formula & space group & case & measured & functional & remark & result \\
\hline
Ba2CuO(PO4) & Pbcm, no. 57 & - & - & r2SCAN & - & bulk elastic modulus 67 GPa \\
ScAlO3 & R-3, no. 148 & - & ScAlO3 (perovskite, Pnma): shear modulus = 140 GPa (isotropic aggregate) & LDA & - & shear modulus μ 105 GPa; modulus of elasticity 273 GPa \\
CsScHf3N5 & R3m, no. 160 & (0001) surface plane & - & r²SCAN+rVV10 & - & surface energy per unit area 0.21 J/m^2 \\
Fe2IrAl2 & I4/mmm, no. 139 & (107) surface plane & - & r2SCAN & - & surface energy per unit area 2.21 J/m^2 \\
W4C3O2 & R-3m, no. 166 & (01-15) surface plane & - & r2SCAN & - & work function 5.37 eV \\
Rb2BeSe2 & Ibam, no. 72 & - & - & r²SCAN+rVV10 & - & magnetic moment 0.00 μ_B/atom \\
LiSrCdInSe4 & I-4, no. 82 & - & - & r2SCAN & - & magnetic moment 0.00 μ_B/atom \\
Mg7HfSn7GeF48 & R3 & gap: HSE06, wavelength: 589, thickness: 500 & - & r²SCAN with independent particles and HSE06's gap & - & spread in the absorption edge across light polarizations 0.01 eV; α(589 nm) 0.00 per μm; photovoltaic efficiency limit for an absorber thickness of 500 nm 0.0 %; ion-clamped dielectric constant within the independent-particle approximation (IPA) 2.11; V-number 55.0 \\
MgIr2Be2 & P4/mbm & - & - & r2SCAN & - & calculated energy gap 0.00 eV \\
TlAgUS3 & Cmcm & - & - & r²SCAN+rVV10 & - & E_form -1.08 eV atom⁻¹ \\
NiSb23O33(OH)3·H2O & P1, no. 1 & - & - & r2SCAN & - & magnetic moment 0.00 μ_B/atom \\
Ni2RuRe3O11F & Amm2, no. 38 & - & - & PBE0 & - & maximum local magnetic moment 1.68 Bohr magnetons; saturation magnetization 0.12 T \\
GeSi11C12 & P31m & (0001) surface & - & r2SCAN & may be polar & surface energy per unit area 3.72 J/m^2 \\
KCr3Ir2S8 & C2/m, no. 12 & - & - & r2SCAN & - & E_form -0.92 eV atom⁻¹ \\
Ru2MnSn & Cmcm, no. 63 & (010) surface plane & - & RPBE & - & RPBE-calculated oxygen adsorption energy ΔE_O* -0.27 eV; RPBE-calculated nitrogen adsorption energy ΔE_N* -0.68 eV; ΔE_N* − ΔE_O* (RPBE) -0.41 eV \\
CaAg3F6 & Cmmm & - & - & HSE06 & - & calculated minimum vertical gap between the valence and conduction bands 1.53 eV \\